Simulation summary

Compound  Symmetry  Functional  Electronic DOS in a window of about ±0.4 eV centered on the Fermi energy [states/eV per atom]
Mg$_2$LaZn$_2$  Fmmm  r2SCAN  0.735